{"formula": "Ir(111) with 25% of its top-layer atoms replaced by Pt", "xc": "r2SCAN+rVV10", "remark": "the added element's arrangement is assumed", "d-band center of surface-layer Ir relative to the Fermi level [eV]": -2.26, "d-band center of surface-layer Pt relative to the Fermi level [eV]": -2.96}